DFT results

Calculations on the reaction Hf(OCH3)* + CH3OH(g) → Hf(OCH3)2* + H* (on O) at a top Hf atom (originally bonded to 6 O) on bare m-HfO2(-111) surface (1.31 nm² surface cell) with rev-vdW-DF2//r²SCAN+rVV10 (remark: not checked against measurements) yield a reaction energy of the ligand's uptake of -1.41 eV. Calculations on the reaction Hf* + CH3CN(g) → Hf(CH3CN)* at a top Hf atom (originally bonded to 4 O and 3 Cl) on HfO2(-111) (monoclinic, chlorinated surface, 9.2 Cl/nm²) (1.31 nm² surface cell) with ωB97M-V//r²SCAN+rVV10 (remark: not checked against measurements; includes the strain of a crowded layer; may include a rearrangement of the surface) yield a reaction energy of the ligand's uptake of -1.18 eV. With HSE06-D3(BJ)//r²SCAN+rVV10, we obtain for the reaction Al(acnac)* + F* + Hacnac(g) → Al(acnac)2* + HF(g) (acnac = 4-iminopent-2-en-2-olate) at a top Al atom (originally bonded to 3 O and 3 F) on fluorinated alpha-Al2O3(0001), 15.3 F/nm² (1.37 nm² surface cell) (remark: not checked against measurements; a state may be metastable; crowded by its periodic images) a reaction energy of the ligand's uptake of -0.19 eV. With rev-vdW-DF2//r²SCAN+rVV10, we obtain for the reaction Al* + F* + HNMe2(g) → Al(NMe2)* + HF(g) at a top Al atom (originally bonded to 4 F and 2 O) on amorphous-phase AlOF (rebuilt surface, 1.39 nm² simulation cell) (remark: not checked against measurements; one site of one small amorphous model) a reaction energy of the ligand's uptake of 0.75 eV. With ωB97M-V//r²SCAN+rVV10, we obtain for the reaction Y* + F* + Al(CH3)3(g) → Y(CH3)* + AlF(CH3)2(g) at a top Y atom (originally bonded to 8 F) on YF3(010) surface (1.66 nm² surface cell) (remark: not checked against measurements) a reaction energy of the ligand's uptake of 0.80 eV. With RPBE//r²SCAN+rVV10, we obtain for the reaction Zn(OH)* + F* + H2O(g) → Zn(OH)2* + HF(g) at a top Zn atom (originally bonded to 4 F and 1 O) on fluorinated wurtzite ZnO (10-10) surface with an F coverage of 11.9 nm⁻² (1.34 nm² surface cell) (remark: not checked against measurements; the surface is metastable, as it has a lower form) a reaction energy of the ligand's uptake of 0.23 eV. With RPBE//r²SCAN+rVV10, we obtain for the reaction Ga* + F* + iPrOH(g) → Ga(OiPr)* + HF(g) at a top Ga atom (originally bonded to 3 F and 2 O) on fluorinated beta-Ga2O3(010), 11.6 F/nm² (1.37 nm² surface cell) (remark: not checked against measurements; the surface is metastable, as it has a lower form) a reaction energy of the ligand's uptake of 0.10 eV. Calculations on the reaction Hf* + PMe3(g) → Hf(PMe3)* at a top Hf atom (originally bonded to 6 F) on amorphous-phase HfF4 (1.39 nm² surface cell) with ωB97M-V//r²SCAN+rVV10 (remark: not checked against measurements; one site of one small amorphous model) yield a reaction energy of the ligand's uptake of -1.54 eV. Calculations on the reaction Zr* + F* + Hhfac(g) → Zr(hfac)* + HF(g) at the added Zr atom (originally bonded to 6 F) on β-ZrF4(100) + 1 ZrF4 unit (1.54 nm² surface cell) with rev-vdW-DF2//r²SCAN+rVV10 (remark: not checked against measurements) yield a reaction energy of the ligand's uptake of -0.37 eV. Calculations on the reaction Hf(NH3)* + NH3(g) → Hf(NH3)2* at the added Hf atom (originally bonded to 6 F) on HfF4(100) with one added HfF4 unit (1.52 nm² surface cell) with ωB97M-V//r²SCAN+rVV10 (remark: not checked against measurements) yield a reaction energy of the ligand's uptake of -1.63 eV. Calculations on the reaction ZnI* + F* + HI(g) → ZnI2* + HF(g) at a top Zn atom (originally bonded to 5 F) on ZnF2(110) surface (1.65 nm² surface cell) with rev-vdW-DF2//r²SCAN+rVV10 (remark: not checked against measurements; a state may be metastable) yield a reaction energy of the ligand's uptake of -0.16 eV. Calculations on the reaction Ga(OCH3)* + F* + CH3OH(g) → Ga(OCH3)2* + HF(g) at a top Ga atom (originally bonded to 5 F) on fivefold site on the (01-12) surface of GaF3 (2.01 nm² surface cell) with r²SCAN+rVV10 (remark: not checked against measurements; a state may be metastable) yield a reaction energy of the ligand's uptake of 0.24 eV. With HSE06-D3(BJ)//r²SCAN+rVV10, we obtain for the reaction Sr* + F* + H2(g) → SrH* + HF(g) at a top Sr atom (originally bonded to 7 F) on SrF2(111) surface (1.29 nm² surface cell) (remark: not checked against measurements) a reaction energy of the ligand's uptake of 2.30 eV. With rev-vdW-DF2//r²SCAN+rVV10, we obtain for the reaction Co(NH3)* + NH3(g) → Co(NH3)2* at a top Co atom (originally bonded to 5 Cl) on CoCl2(10-14) (1.49 nm² cell) (remark: not checked against measurements) a reaction energy of the ligand's uptake of -0.74 eV. With rev-vdW-DF2//r²SCAN+rVV10, we obtain for the reaction Al(NMe2)2* + F* + Ga(NMe2)3(g) → Al(NMe2)3* + GaF(NMe2)2(g) at the added Al atom (originally bonded to 5 F) on α-AlF3(01-12) with an added AlF3 monomer (1.92 nm² surface cell) (remark: not checked against measurements) a reaction energy of the ligand's uptake of 0.54 eV. With r²SCAN+rVV10, we obtain for the reaction Ti(CH3)* + F* + Al(CH3)3(g) → Ti(CH3)2* + AlF(CH3)2(g) at a top Ti atom (originally bonded to 4 O and 2 F) on fluorinated anatase TiO2(101), with 10.3 F per nm² (1.16 nm² cell) (remark: not checked against measurements; a state may be metastable) a reaction energy of the ligand's uptake of 0.42 eV.